First-principles data

- atomic N adsorbed on fluorinated bixbyite Y2O3(111), with 9.3 F per nm², coverage 0.52 per nm²: r2SCAN+rVV10 (remark: one of several forms of this termination; a bond of the surface opens) d_min(N_ads-Y_surf) 2.24 Å, d_min(N_ads-O_surf) 1.33 Å